Calculated properties

At the r2SCAN+rVV10 level, monoclinic Cd₃Sn₅O₈ in #8 (remark: doubtful: it includes the strain energy of another functional's geometry) shows a formation energy per atom of -1.22 eV per atom.

At the vdW-DF2 level, rhombohedral ScAlO₃ (scandium aluminate) in #160 shows a formation energy per atom of -3.68 eV per atom.

At the PBE+U level, orthorhombic VTaSr₂O₇ in #63 shows a formation energy per atom of -3.15 eV per atom.

According to revPBE, orthorhombic Si₂CO₆ in #21 (remark: doubtful: it includes the strain energy of another functional's geometry) has a formation energy per atom of -1.80 eV per atom.

According to PET-MAD-S 1.6 (machine-learned potential), hexagonal ordered Ta₀.₅Nb₀.₅P in #174 has a formation energy per atom of -0.42 eV per atom.

According to r²SCAN, cubic AlTa₃C in #221 has a formation energy per atom of -0.15 eV per atom.

According to PET-MAD-S 1.6 (machine-learned potential), cubic AlCuCs₂I₆ in #225 has a formation energy per atom of -1.15 eV per atom.

According to GGA-PBE, hexagonal Co₆WNb in #187 has a formation energy per atom of -0.14 eV per atom.

According to GGA-PBE, monoclinic Hf₃Si₃N₈ in #6 (remark: doubtful: it includes the strain energy of another functional's geometry) has a formation energy per atom of -1.06 eV per atom.

According to GGA-PBEsol, orthorhombic PdPt₃ in #65 has a formation energy per atom of -0.03 eV per atom.

At the PET-OMAD-S+D3(BJ) (machine-learned potential) level, tetragonal ordered Mg₀.₅Cd₀.₅Te in #122 shows a formation energy per atom of -0.51 eV per atom.

At the r²SCAN level, rhombohedral AlBiGaScO₆ in #146 shows a formation energy per atom of -2.54 eV per atom.